formula & space group & functional & result \\
\hline
palladium diphosphide & Pa$\bar{3}$, cubic & PET-MAD-S 1.6 (machine-learned potential) & Hill-averaged shear modulus G$_{H}$ 72.36 GPa; VRH Young's modulus 186.2 GPa; C11 283.6 GPa; C12 76.46 GPa; C44 56.72 GPa; Hill-averaged Poisson ratio 0.287 \\
Al$_{4}$NP$_{2}$As & Pm, monoclinic & GFN1-xTB (tight binding) & Hill-averaged shear modulus G$_{H}$ 34.20 GPa; VRH Young's modulus 88.46 GPa; Hill-averaged Poisson ratio 0.293; empirically estimated Vickers hardness 5.165 GPa; longitudinal sound velocity v$_{l}$ (polycrystalline) 6.434 km/s; polycrystalline transverse sound velocity 3.481 km/s \\
Mg2Ru2O7 & Fd-3m & SevenNet-0 (machine-learned potential) & Hill-averaged shear modulus G$_{H}$ 65.32 GPa; VRH Young's modulus 171.3 GPa; C11 245.5 GPa; C12 103.8 GPa; C44 61.87 GPa; Hill-averaged Poisson ratio 0.311 \\
K2TlAs & Amm2 & SevenNet-0 (machine-learned potential) & Hill-averaged shear modulus G$_{H}$ 7.44 GPa; VRH Young's modulus 19.13 GPa; Hill-averaged Poisson ratio 0.286; longitudinal sound velocity v$_{l}$ (polycrystalline) 2.506 km/s; polycrystalline transverse sound velocity 1.373 km/s; θ$_{D}$ from the mean sound velocity 136.0 K \\
OsCuC$_{5}$N$_{6}$O & I4mm, tetragonal & PET-OMat-S (machine-learned potential) & Hill-averaged shear modulus G$_{H}$ 14.26 GPa; VRH Young's modulus 37.91 GPa; C11 93.94 GPa; C12 79.68 GPa; C13 5.90 GPa; C33 37.65 GPa \\
krypton & P6$_{3}$/mmc, hexagonal & PBEsol+D3(BJ) & Hill-averaged shear modulus G$_{H}$ 1.42 GPa; VRH Young's modulus 3.58 GPa; total energy with respect to the face-centered cubic phase -0.01 meV per atom; Hill-averaged Poisson ratio 0.259 \\
HfRh$_{6}$Au$_{2}$ intermetallic & Immm, orthorhombic & PET-MAD-S 1.6 (machine-learned potential) & Hill-averaged shear modulus G$_{H}$ 85.62 GPa; VRH Young's modulus 225.5 GPa; Hill-averaged Poisson ratio 0.317; longitudinal sound velocity v$_{l}$ (polycrystalline) 4.684 km/s; polycrystalline transverse sound velocity 2.426 km/s; θ$_{D}$ from the mean sound velocity 327.2 K \\
YSc$_{4}$InN$_{6}$ (yttrium scandium indium nitride) & P3m1, trigonal & MACE-MPA-0 (machine-learned potential) & Hill-averaged shear modulus G$_{H}$ 128.9 GPa; VRH Young's modulus 312.3 GPa; C11 372.1 GPa; C12 98.90 GPa; C13 83.15 GPa; C33 351.1 GPa \\
Pt$_{5}$InGe (platinum indium germanide) & P4/mmm, tetragonal & MACE-MPA-0 (machine-learned potential) & Hill-averaged shear modulus G$_{H}$ 55.79 GPa; VRH Young's modulus 152.5 GPa; C11 252.0 GPa; C12 170.0 GPa; C13 158.0 GPa; C33 244.8 GPa \\
YRu2GeC & Cmcm & PET-OMat-S (machine-learned potential) & Hill-averaged shear modulus G$_{H}$ 59.54 GPa; VRH Young's modulus 159.6 GPa; Hill-averaged Poisson ratio 0.340; longitudinal sound velocity v$_{l}$ (polycrystalline) 5.568 km/s; polycrystalline transverse sound velocity 2.743 km/s; θ$_{D}$ from the mean sound velocity 365.7 K \\
Sc$_{3}$RuIr$_{2}$In$_{3}$ intermetallic & P$\bar{6}$2m, hexagonal & PET-OMAD-S (machine-learned potential) & Hill-averaged shear modulus G$_{H}$ 40.56 GPa; VRH Young's modulus 110.2 GPa; C11 195.8 GPa; C12 143.8 GPa; C13 91.84 GPa; C33 154.7 GPa \\
LiUO$_{3}$ (lithium uranium oxide) & R$\bar{3}$c, rhombohedral & SevenNet-l3i5 (machine-learned potential) & Hill-averaged shear modulus G$_{H}$ 48.90 GPa; VRH Young's modulus 128.9 GPa; C11 184.4 GPa; C12 84.54 GPa; C13 91.00 GPa; C33 161.4 GPa \\